DFT results

amorphous phase of In-Ga-Zn-O with 2:1:1 cation stoichiometry, Ga atom (bonded to 4 O; 2.73 Å from the defect) at an O vacancy holding one H (charge +1; as H on metal; the missing O was bonded to 1 In and 2 Ga; nearest metals Ga at 1.8 Å, In at 2.0 Å, Ga at 2.7 Å, Zn at 3.2 Å and In at 3.3 Å) | HSE06 on r2SCAN geometries (remark: such values missed their lab check; a learned potential made the glass) | ⁷¹Ga quadrupole coupling constant (C_Q): -22.7 MHz
amorphous InGaZnO4, Ga atom (bonded to 4 O; 3.18 Å from the defect) at an O vacancy holding one H (charge +1; as H on metal; the missing O was bonded to 2 Ga and 1 Zn; nearest metals Zn at 2.2 Å, Ga at 2.2 Å, Ga at 2.4 Å, Zn at 2.8 Å and Ga at 3.2 Å) | DFT-r2SCAN (remark: such values missed their lab check; a learned potential made the glass) | ⁷¹Ga quadrupole coupling constant (C_Q): -18.1 MHz | quadrupolar asymmetry: 0.88
amorphous-phase Ga₂O₃, Ga atom (bonded to 4 O at 1.81 to 1.93 Å) (the higher in coupling of 2 such), no defects, quench #2 | r2SCAN with semicore states (remark: such values missed their lab check; a learned potential made the glass) | ⁷¹Ga quadrupole coupling constant (C_Q): 24.4 MHz
amorphous phase of In-Ga-Zn-O with 2:2:1 cation stoichiometry, Ga atom (bonded to 4 O at 1.81 to 1.89 Å), no defects, quench #5 | DFT-r2SCAN (remark: such values missed their lab check; a learned potential made the glass) | ⁷¹Ga quadrupole coupling constant (C_Q): 7.0 MHz | quadrupolar asymmetry: 0.52
amorphous InGaO_x (In/Ga = 2/1), Ga atom (bonded to 4 O; to 5 O without the defect; 2.72 Å from the defect) at interstitial H (charge -1; as a hydroxyl; nearest metals Ga at 2.3 Å, In at 2.6 Å, Ga at 2.7 Å, In at 3.0 Å and Ga at 3.5 Å) | HSE06 on r2SCAN geometries (remark: such values missed their lab check; a learned potential made the glass; it may ionize in a larger cell; metals trap two of the electrons, and in HSE06 such forms are almost never as stable as charge +1; includes a lasting rearrangement of the glass) | ⁷¹Ga quadrupole coupling constant (C_Q): -15.4 MHz
amorphous InGaO_x (In/Ga = 1/1), Ga atom (bonded to 4 O at 1.81 to 1.88 Å), no defects, quench #2 | HSE06 on r2SCAN geometries (remark: such values missed their lab check; a learned potential made the glass) | ⁷¹Ga quadrupole coupling constant (C_Q): 15.3 MHz
amorphous In-Ga-Zn oxide (In:Ga:Zn = 1:3:2), Ga atom (bonded to 5 O; 3.19 Å from the defect) at interstitial H (charge -1; as H on metal; nearest metals In at 1.8 Å, Ga at 2.7 Å, Ga at 2.7 Å, Zn at 2.8 Å and Zn at 2.9 Å) | DFT-r2SCAN (remark: such values missed their lab check; a learned potential made the glass; usually not the lowest form at this charge) | ⁷¹Ga quadrupole coupling constant (C_Q): 14.9 MHz | quadrupolar asymmetry: 0.85
amorphous In-Ga-Zn oxide (In:Ga:Zn = 1:2:1), Ga atom (neighbours O at 1.81, 1.83 and 1.92 Å; H at 1.58 Å; nearest metal Zn at 2.78 Å; 1.58 Å from the defect) at an O vacancy holding two H (charge +2; as one H on metal and a hydroxyl; the missing O was bonded to 1 In, 2 Ga and 1 Zn; nearest metals Ga at 1.7 Å, Ga at 2.2 Å, In at 2.4 Å, Zn at 2.5 Å and Zn at 3.6 Å) | LAK on r2SCAN geometries (remark: such values missed their lab check; a learned potential made the glass) | ⁷¹Ga quadrupole coupling constant (C_Q): 23.4 MHz | quadrupolar asymmetry: 0.45
amorphous phase of In-Ga-Zn-O with 2:1:2 cation stoichiometry, Ga atom (bonded to 4 O; 3.61 Å from the defect) at an O vacancy (charge 0; the missing O was bonded to 1 In, 1 Ga and 2 Zn; nearest metals Zn at 1.6 Å, Ga at 1.8 Å, Zn at 1.8 Å, In at 2.9 Å and Zn at 3.4 Å) | LAK on r2SCAN geometries (remark: such values missed their lab check; a learned potential made the glass) | ⁷¹Ga quadrupole coupling constant (C_Q): -20.5 MHz
amorphous InGaO_x (In/Ga = 3/1), Ga atom (bonded to 4 O; 3.46 Å from the defect) at interstitial H (charge +1; as a hydroxyl; nearest metals In at 2.4 Å, Ga at 2.7 Å, In at 2.7 Å, In at 2.8 Å and In at 2.9 Å) | DFT-r2SCAN (remark: such values missed their lab check; a learned potential made the glass) | ⁷¹Ga quadrupole coupling constant (C_Q): 14.8 MHz | quadrupolar asymmetry: 0.54
amorphous In-Ga-Zn oxide (In:Ga:Zn = 1:4:1), Ga atom (with a share of the trapped electrons; neighbours O at 1.86, 1.88 and 1.90 Å; nearest metal Ga at 2.52 Å; 1.61 Å from the defect) at an O vacancy (charge 0; the missing O was bonded to 3 Ga; nearest metals Ga at 1.6 Å, Ga at 1.7 Å, Ga at 2.4 Å, Ga at 2.8 Å and Ga at 3.2 Å) | LAK on r2SCAN geometries (remark: such values missed their lab check; a learned potential made the glass) | ⁷¹Ga quadrupole coupling constant (C_Q): 15.7 MHz | quadrupolar asymmetry: 0.37
amorphous InGaO_x (In/Ga = 1/2), Ga atom (bonded to 4 O at 1.81 to 1.89 Å) (the highest in coupling of 3 such), no defects, quench #2 | DFT-r2SCAN (remark: such values missed their lab check; a learned potential made the glass; the sign means little, as η is near 1) | ⁷¹Ga quadrupole coupling constant (C_Q): -10.5 MHz | quadrupolar asymmetry: 0.99
amorphous phase of In-Ga-Zn-O with 3:1:1 cation stoichiometry, Ga atom (bonded to 4 O; 3.45 Å from the defect) at an O vacancy (charge +2; the missing O was bonded to 2 In and 2 Zn; nearest metals Zn at 2.2 Å, In at 2.4 Å, In at 2.5 Å, Zn at 2.7 Å and Ga at 3.4 Å) | HSE06 on r2SCAN geometries (remark: such values missed their lab check; a learned potential made the glass; the sign means little, as η is near 1) | ⁷¹Ga quadrupole coupling constant (C_Q): 23.5 MHz
amorphous InGaO_x (In/Ga = 1/5), Ga atom (bonded to 4 O; 3.42 Å from the defect) at interstitial H (charge -1; as H on metal; nearest metals Ga at 1.5 Å, Ga at 2.8 Å, Ga at 3.1 Å, Ga at 3.3 Å and In at 3.4 Å) | DFT-r2SCAN (remark: such values missed their lab check; a learned potential made the glass; usually not the lowest form at this charge) | ⁷¹Ga quadrupole coupling constant (C_Q): -15.3 MHz | quadrupolar asymmetry: 0.81
amorphous phase of In-Ga-Zn-O with 4:1:1 cation stoichiometry, Ga atom (bonded to 4 O; 2.46 Å from the defect) at interstitial H (charge +1; as a hydroxyl; nearest metals Ga at 2.5 Å, In at 2.5 Å, In at 2.5 Å, Zn at 2.7 Å and In at 3.3 Å) | LAK on r2SCAN geometries (remark: such values missed their lab check; a learned potential made the glass) | ⁷¹Ga quadrupole coupling constant (C_Q): 9.5 MHz
amorphous phase of In-Ga-Zn-O with 10:1:1 cation stoichiometry, Ga atom (bonded to 5 O at 1.89 to 1.99 Å), no defects, quench #2 | HSE06 on r2SCAN geometries (remark: such values missed their lab check; a learned potential made the glass) | ⁷¹Ga quadrupole coupling constant (C_Q): 7.4 MHz
amorphous phase of In-Ga-Zn-O with 2:3:1 cation stoichiometry, Ga atom (bonded to 5 O; to 4 O without the defect; 3.88 Å from the defect) at an O vacancy holding one H (charge -1; as H on metal; the missing O was bonded to 1 In, 2 Ga and 1 Zn; nearest metals Zn at 1.5 Å, Ga at 1.8 Å, Ga at 2.1 Å, Zn at 2.6 Å and In at 3.6 Å) | HSE06 on r2SCAN geometries (remark: such values missed their lab check; a learned potential made the glass; metals trap two of the electrons, and in HSE06 such forms are almost never as stable as charge +1) | ⁷¹Ga quadrupole coupling constant (C_Q): -12.5 MHz
amorphous Ga-Zn oxide (Ga:Zn = 2:1), Ga atom (bonded to 4 O at 1.84 to 1.88 Å), defect-free, quenched sample 1 | LAK on r2SCAN geometries (remark: such values missed their lab check; a learned potential made the glass) | ⁷¹Ga quadrupole coupling constant (C_Q): -5.9 MHz
amorphous phase of In-Ga-Zn-O with 1:1:2 cation stoichiometry, Ga atom (bonded to 4 O; 2.64 Å from the defect) at an O vacancy (charge +2; the missing O was bonded to 1 Ga and 2 Zn; nearest metals Zn at 1.9 Å, Zn at 2.1 Å, Ga at 2.6 Å, Ga at 3.1 Å and Zn at 3.2 Å) | LAK on r2SCAN geometries (remark: such values missed their lab check; a learned potential made the glass) | ⁷¹Ga quadrupole coupling constant (C_Q): 19.7 MHz
amorphous GaZnO_x (Ga/Zn = 1/5), Ga atom (bonded to 4 O; 3.59 Å from the defect) at an O vacancy holding one H (charge -1; as H on metal; the missing O was bonded to 1 Ga and 3 Zn; nearest metals Zn at 1.4 Å, Zn at 1.9 Å, Zn at 2.0 Å, Ga at 2.3 Å and Zn at 3.3 Å) | LAK on r2SCAN geometries (remark: such values missed their lab check; a learned potential made the glass; it may ionize in a larger cell; metals trap two of the electrons, and in HSE06 such forms are almost never as stable as charge +1) | ⁷¹Ga quadrupole coupling constant (C_Q): 5.8 MHz
amorphous GaZnO_x (Ga/Zn = 1/1), Ga atom (bonded to 4 O at 1.82 to 1.88 Å), no defects, quench #2 | LAK on r2SCAN geometries (remark: such values missed their lab check; a learned potential made the glass) | ⁷¹Ga quadrupole coupling constant (C_Q): 14.1 MHz
amorphous phase of In-Ga-Zn-O with 3:2:1 cation stoichiometry, Ga atom (bonded to 4 O; 3.25 Å from the defect) at interstitial H (charge -1; as H on metal; nearest metals In at 1.7 Å, Zn at 2.8 Å, In at 3.1 Å, Ga at 3.2 Å and Ga at 3.2 Å) | DFT-r2SCAN (remark: such values missed their lab check; a learned potential made the glass; usually not the lowest form at this charge) | ⁷¹Ga quadrupole coupling constant (C_Q): -9.9 MHz | quadrupolar asymmetry: 0.83
amorphous In-Ga-Zn oxide (In:Ga:Zn = 3:1:2), Ga atom (bonded to 4 O at 1.80 to 1.91 Å), defect-free, quenched sample 6 | DFT-r2SCAN (remark: such values missed their lab check; a learned potential made the glass) | ⁷¹Ga quadrupole coupling constant (C_Q): 25.5 MHz | quadrupolar asymmetry: 0.63
amorphous In-Ga-Zn oxide (In:Ga:Zn = 1:1:4), Ga atom (bonded to 4 O; 3.38 Å from the defect) at an O vacancy (charge 0; the missing O was bonded to 1 Ga and 2 Zn; nearest metals Ga at 1.5 Å, Zn at 1.7 Å, Zn at 1.7 Å, Zn at 3.4 Å and Zn at 3.4 Å) | HSE06 on r2SCAN geometries (remark: such values missed their lab check; a learned potential made the glass; the sign means little, as η is near 1) | ⁷¹Ga quadrupole coupling constant (C_Q): -8.5 MHz